1. CH2C(CH2)NCCH2 on the Co/Si-terminated (110) surface of CoSi2: rev-vdW-DF2 (remark: this method missed its lab check) formation energy relative to CH4(g), NH3(g) and H2(g) 4.95 eV
2. gas-phase adduct of YCl3 with Si2Cl6 preceding the silylation step that forms Y(SiCl3)Cl2 and SiCl4, spin multiplicity 1: ωB97X-D3(BJ) Si–Cl separation for the bond created by the reaction 3.50 Å, Si–Cl Mayer BO (bond made in the reaction) 0.05
3. clean Cu2O(111), Si atom (in SiH3; bonded to 3 H, and to O and 2 Cu of the surface) of reacted Si2H6 (split into SiH3 (on Cu and O) and SiH3 (on Cu)), coverage 0.81 × 10¹⁴ cm⁻²: r2SCAN ΔSCF on r2SCAN+rVV10 geometries (remark: its lab check passed, but had no case like this; another termination may be more stable; the surface is metastable, as it has a lower form; includes a rearrangement of the slab; other products may be lower) binding energy E_b of the silicon 2p3/2 level with respect to the vacuum level of the surface without adsorbates (calibrated to one measured line) 106.66 eV
4. AlN(0001) with NH2 and NH3 coadsorbed in a 3:1 ratio and occupying all top-layer Al sites, band of the wag of NH2 bonded to Al (mixed with the rock of NH2 bonded to Al; Al-N stretch of NH2 bonded to Al; the highest in wavenumber of 4 such; one mode per cell), supercell cross-section 1.0 nm²: r2SCAN+rVV10 (remark: the slab has an unscreened polarization field) participation of the named motion in the band 35 %
5. AlClI on Al-terminated ZrAl3(110) with the ZrAl₃-type (D0₂₃) structure: r2SCAN+rVV10//rev-vdW-DF2 (remark: the same calculation in rev-vdW-DF2 missed its lab check) formation energy referenced to solid Al and gas-phase HCl, HI and H2 -3.60 eV
6. amorphous oxide of In and Ga in the atomic ratio 1:5, O atom (bonded to 3 Ga; 2.58 Å from the defect) at an O vacancy holding two H (charge 0; as two H on metals; the missing O was bonded to 3 Ga; nearest metals Ga at 1.9 Å, Ga at 2.0 Å, Ga at 2.1 Å, Ga at 3.7 Å and Ga at 3.9 Å): r²SCAN (remark: such values missed their lab check; a learned potential made the glass; the sign means little, as η is near 1) ¹⁷O quadrupolar coupling constant C_Q 4.01 MHz, asymmetry parameter η of the electric field gradient tensor 0.99
7. ZB indium phosphide, Rh_In center, μ_tot(q = 0) = 2 μB, μ_tot(q = -1) = 3 μB: HSE (remark: the spin is unsure; such values missed their lab check) emission bandwidth at 0 K for electron capture by a center of charge 0 0.14 eV, spectral width of the emission at T = 0 K (h⁺ capture, initial q = -1) 0.14 eV
8. hydroxylated α-cristobalite SiO2(101) (single silanols, 4.9 OH/nm²), band of the Si-O stretch of O bonded to Hf and Si (mixed with the Hf-O stretch of O bonded to Hf and Si; one mode per cell) at the reacting site after the step O-H* + HfCp(NMe2)3 → O-Hf(C5H5)(NMe2)2* + HNMe2, supercell cross-section 1.6 nm²: rev-vdW-DF2 (remark: not checked against measurements; the product may have lower forms) IR intensity per cell from the dynamic dipole normal to the surface 360 km/mol
9. α-alumina in R-3c, Ca_Al-Zr_Al complex, charge -1, spin 1/2, about C3 symmetry, nucleus: Al with 6 O at 1.81 to 2.00 Å, 2.89 Å from the atom with the most spin, mean of 3 alike: HSE (remark: the isotropic part lacks core polarization) smallest-magnitude principal value of the ²⁷Al hyperfine tensor 5.59 MHz, aluminum-27 A-tensor principal value ranked second by magnitude 5.77 MHz, ²⁷Al principal hyperfine constant A_ii (largest in magnitude) 7.24 MHz
10. dissociation of adsorbed Si2H6 into 2 adsorbed SiH3 on Mo(110) at a F precoverage of 7.1 nm⁻², cell cross-section 1.12 nm^2: harmonic transition-state theory on optB88-vdW//rev-vdW-DF2 (remark: the same calculation in rev-vdW-DF2 missed its lab check on clean surfaces' barriers; the layer rearranges into a higher form than its reference, and a lower one may exist; an adsorbate has partly split; an adsorbed state may be short-lived; it may split as it lands; no saddle, and the path may rise further) log10 of the forward rate coefficient in s⁻¹ at 200 °C 9.7, log10 of the forward rate coefficient in s⁻¹ at 300 °C 10.3, log10 of the forward rate coefficient in s⁻¹ at 400 °C 10.7
11. amorphous Ga-Zn oxide (Ga:Zn = 2:1), O atom (bonded to 2 Ga and 1 Zn; 2.81 Å from the defect) at an O vacancy with one H 3.0 Å away (charge -1; as H on metal; the missing O was bonded to 2 Ga and 2 Zn; the metals nearest to the vacant site are Ga at 1.1 Å, Ga at 1.7 Å, Zn at 2.5 Å, Ga at 3.2 Å and Zn at 3.4 Å): HSE06 on r2SCAN geometries (remark: such values missed their lab check; a learned potential made the glass; metals trap two of the electrons; includes a lasting rearrangement of the glass) ¹⁷O quadrupolar coupling constant C_Q 5.34 MHz
12. carbon-doped oxide (SiCOH) with one CH3 for every three Si (amorphous Si30C10O55H30 model), reaction Si-O + HBr → Si-Br + H-O of one molecule with one Si-O bond, pristine network before the molecule arrives, at one representative 1.61 Å bond from the attacked Si in its SiO4 unit to the leaving O, which bridges 2 Si at 138°: r2SCAN+rVV10 (remark: the glass is a bond-switching model) attacked-Si Bader charge 3.26 e, net Bader charge on the departing O -1.64 e
13. CH2CHCCH(ads) on Ni2Al3(10-11) with Al termination: RPBE//rev-vdW-DF2 (remark: the same calculation in rev-vdW-DF2 missed its lab check on binding energies) Gibbs free energy change on adsorption (harmonic) at 200 °C and 10 Pa -1.20 eV, Gibbs free energy change on adsorption (harmonic) at 300 °C and 10 Pa -0.90 eV, Gibbs free energy change on adsorption (harmonic) at 400 °C and 10 Pa -0.59 eV
14. gas-phase reaction MoOCl3I + HI → MoOCl2I2 + HCl: PW6B95-D3(BJ)//ωB97X-D3(BJ) (remark: the same calculation in ωB97M-V missed its lab check on transition metals' reaction enthalpies) ΔH_rxn at 298 K -4.9 kJ/mol
15. MgO in Fm-3m, Tc on Mg's site, charge 0, spin 1/2, about D4h symmetry, nucleus: O with 5 Mg at 2.07 to 2.12 Å and 1 Tc at 2.15 Å, 2.15 Å from the atom with the most spin, mean of 4 alike: r2SCAN on HSE06 geometries (remark: in a test radical the isotropic part was over 25% off the all-electron value) isotropic part of the ¹⁷O hyperfine tensor -5.10 MHz, axial component of the ¹⁷O hyperfine tensor, (A∥ − A_iso)/2 -6.01 MHz
16. MoSi2 in I4/mmm, Re migration by the vacancy mechanism, on Mo's site, paired with a vacancy of Mo: r²SCAN (remark: this method missed its lab check; may not be converged with the cell's size; a structure wasn't relaxed in its final electronic state; an upper bound) activation energy of diffusion at a fixed vacancy concentration 6.37 eV